First-principles data

clean Rh(111), ordered monolayer of the thiol C12H26S (R-SH → RS* + ½ H2, R = dodecyl), surface density 4.02 molecules per nm², 1 in each cell by optB88-vdW on rev-vdW-DF2 geometries (remark: this kind of calculation missed its lab check; such changes were mostly too negative; noisy by about 0.05 eV) → work function change upon coating -1.58 eV
conversion of PtF* + H* to Pt* + HF* on the Si termination of PtSi(011) (cell axes b < a < c) by RPBE//rev-vdW-DF2 (remark: this method puts whole depositions too far uphill) → reaction energy with each species adsorbed separately 0.89 eV
amorphous InGaZnO4, O atom (bonded to 3 In and 1 Zn; 3.12 Å from the defect) at interstitial H (charge +1; as a hydroxyl; nearest metals Ga at 2.4 Å, Ga at 2.5 Å, In at 2.5 Å, In at 2.6 Å and Zn at 3.3 Å) by r2SCAN meta-GGA (remark: not checked against measurements; a learned potential made the glass; without the cell's charged background, about 0.2 eV higher per unit of positive charge; with the core hole its sign may differ) → initial-state O 1s binding energy relative to the average for oxygen in the defect-free film 0.03 eV, O 1s binding energy shift without final-state effects, relative to the same atom in the absence of the defect 0.10 eV
amorphous TiO2 film surface with an areal OH density of 4.1/nm², reaction O-H* + Hf(NMe2)4 → O-Hf(NMe2)3* + HNMe2 (Hf(NMe2)4 = tetrakis(dimethylamido)hafnium) at a full inhibitor layer of 3-hexyne (bound by hexyne + H* → C6H11*; 2.7 per nm²), less one molecule per cell,, cell footprint 1.46 nm², gas pressure set to 10 Pa by transition-state theory on r2SCAN+rVV10 (remark: not checked against measurements; from a constrained structure, not a true saddle; one patch of a glass that a learned potential made; the separated products may be too high; the top may be a constrained point on the way into the layer; with estimated vibrations) → log10 of the net rate per site in s⁻¹ at 150 °C, for this reaction in the absence of competing ones 2.0, log10 of the net rate per site in s⁻¹ at 250 °C, for this reaction in the absence of competing ones 1.0, log10 of the net rate per site in s⁻¹ at 350 °C, for this reaction in the absence of competing ones 0.4
an isolated pair of neutral Nb and Ta atoms, lowest electronic state found, head-on collision, by centre-of-mass energy by scalar-relativistic LDA (remark: not checked against measurements) → classical turning point at 300 eV 0.929 Å, classical turning point at 1000 eV 0.701 Å, classical turning point at 3000 eV 0.518 Å
surface reaction H2(ad) → 2 H(ad) on Mo(110) with coadsorbed C6H6 (1.1 nm⁻²), cell cross-section 1.75 nm^2 by RPBE//rev-vdW-DF2 → forward activation barrier from the adsorbed reactant 0.07 eV, reverse activation energy relative to the separately adsorbed products 1.06 eV, transition-state energy relative to the gas-phase reactant -0.12 eV
freestanding (101)-oriented rutile SnO2 (P42/mnm) film 6 cation layers thick, pristine surface by r2SCAN+rVV10 (remark: not checked against measurements) → out-of-plane distance between metal-ion layers 1 and 2, numbered from each free surface and averaged over the two 2.608 Å, out-of-plane distance between metal-ion layers 2 and 3, numbered from each free surface and averaged over the two 2.668 Å, out-of-plane distance between metal-ion layers 3 and 4, numbered from each free surface and averaged over the two 2.648 Å
sinoite (Si2N2O), vacancy–Al defect pair (Vac_N–Al_Si), charge +1, spin 1/2, about C1 symmetry, nucleus: N with 3 Si at 1.69 to 1.74 Å, 1.69 Å from the atom with the most spin by r2SCAN on HSE06 geometries (remark: this charge is never the stable one; not fully relaxed) → quadrupolar coupling constant C_Q for nitrogen-14 -2.15 MHz, N↑ − N↓ in the atom's Voronoi cell 0.053 electrons
amorphous SiO2 with 4.1 OH per nm², reaction [C4H9O3P]H* + Ru(EtCp)2 → [C4H9O3P]Ru(EtCp)* + EtCpH (Ru(EtCp)2 = bis(ethylcyclopentadienyl)ruthenium) at a full inhibitor layer of butylphosphonic acid (bound by BuPO3H2 + OH* → PC4H10O3* + H2O; 3.4 per nm²), 1.45 nm² cell by ωB97M-V//r2SCAN+rVV10 (remark: not checked against measurements; from a constrained structure, not a true saddle; one patch of a glass that a learned potential made; the slab has a lower form) → transition-state energy referenced to the reactants at infinite separation 2.12 eV, ΔE‡ (from the adsorbed state) 3.10 eV
third transition state for Si–O bond cleavage in Si(OSiH3)(OH)2-OSiH3 (SiO2 cluster model) by H3PO4 in water, 3 further explicit waters, etchant at 1 mol/L, associative path; at this point: Si-O breaks by B3LYP-D4/C-PCM → silicon–oxygen separation along the bond to the leaving group 2.350 Å, magnitude of the imaginary vibrational frequency 97 cm^-1
Ir(111) slab with a p(2×2) array of O adatoms in threefold fcc positions (¼ monolayer), C atom (bonded to 3 H and N; C-N 1.46 Å) of intact adsorbed SiMe3(NMe2), θ = 0.98 nm⁻² by r2SCAN+rVV10 (remark: at best metastable, as a reacted form is lower) → minimum C–H bond length 1.09 Å, length of the longest carbon–hydrogen bond 1.10 Å, z coordinate relative to the highest non-hydrogen atom of the slab without adsorbate 2.7 Å
gaseous Cu(OEt)⁺, doublet, cation of: ethoxocopper by ωB97X-D3(BJ) → stockholder (Hirshfeld) charge on Cu 0.74 e, Hirshfeld group charge q(OEt) 0.26 e, spin population (Hirshfeld) of the copper atom 0.08, Hirshfeld spin population of the ethoxide ligand 0.92
clean Cu(111), reaction HfCp2Me2 → C12H15Hf* + H* (by C-H scission; HfCp2Me2 = bis(cyclopentadienyl)dimethylhafnium), simulation cell cross-section 0.88 nm² by RPBE//r2SCAN+rVV10 (remark: r2SCAN+rVV10 missed its lab check on barriers) → ΔE‡ (from the adsorbed state) 1.79 eV, transition-state energy referenced to the reactants at infinite separation 2.23 eV
F_i in a stack of amorphous HfO2 between W(110) electrodes at 6.2 excess O per square nanometre, at interface 1, 2.2 Å away from the last atomic plane of the electrode, 8.8×10¹³ cm⁻² by HSE06 hybrid DFT (remark: one site in one model) → ΔN_Bader of the electrode due to the defect (positive for electrons gained) -0.53, Bader charge of the F atom -0.79 e
HfO2 in the tetragonal P42/nmc phase with 12.5% lutetium and 12.5% niobium substitution on the cation sublattice, zero external stress, random alloy modelled by one Hf24Lu4Nb4O64 SQS by r2SCAN meta-GGA (remark: not checked against measurements; the tetragonal cell is distorted, and is tetragonal only on average) → mean electronic dielectric constant 4.81
titanium ruthenium germanide TiRuGe in Ima2, r2SCAN-relaxed structure, c < a < b by PBEsol + Boltzmann transport with a constant mean free path (remark: the same calculation in r2SCAN missed its lab check; so anisotropic that a polycrystal's value can lie far from the mean) → low-field Hall coefficient R_0 for H ∥ a at T = 295 K -4.41 ×10⁻¹⁰ m³/C, ordinary R_H at 295 K (H ∥ b, low-field limit, negative if electron-like) 10.0 ×10⁻¹⁰ m³/C, ordinary Hall coefficient R_0 in the low-field limit (T = 295 K, H ∥ c, negative for electrons) -11.5 ×10⁻¹⁰ m³/C, directionally averaged low-field Hall coefficient R_0 at T = 295 K -1.96 ×10⁻¹⁰ m³/C